Simulation summary

reaction Ni(EtCp)2* → Ni(EtCp)* + (EtCp)* on Al/Ni-terminated NiAl(110) precovered with 1.8 CH3CH(CH2)CH3 per nm², surface cell area 1.64 nm² / rev-vdW-DF2 (remark: DFT didn't follow the whole path) / Ni-C distance in the transition state (breaking bond): 2.10 Å / magnitude of the transition state's imaginary frequency (rigid slab): 34 cm-1 / net Bader charge on the adsorbate in the transition state: -0.15 e / zero-point correction to the forward barrier: -0.05 eV
Ni(CH2CHCH2)* + H* → Ni* + CH3CHCH2* on Ni(111) / rev-vdW-DF2 (remark: the saddle is only one stage's, and another may be higher; DFT didn't follow the whole path) / Ni-C distance in the transition state (breaking bond): 1.96 Å / C-H distance in the transition state (forming bond): 1.75 Å / magnitude of the transition state's imaginary frequency (rigid slab): 573 cm-1 / net Bader charge on the adsorbate in the transition state: -0.13 e / zero-point correction to the forward barrier: -0.06 eV